First-principles data

1. Ho3InN (space group Pm-3m): r2SCAN transparency bandwidth above the lowest plasmon energy 0.39 eV, hyperbolic bandwidth 0.00 eV, C* value in CIELAB colour space 7, L* 79, colour coordinate a* -2, b* component in CIE L*a*b* color space 6